Task: estimate the HSE06 result for tetragonal LuAgCd2Te4 (#121).
Answer: theoretical Eg 2.2 eV

Task: estimate the PBEsol result for tetragonal Ti2CN (#141).
Answer: ω_log 45.1 meV, defect-free London length λL 42 nm, superconducting coherence length in the clean limit 857 nm and twice the first moment of the Eliashberg function α²F(ω) 1134 meV²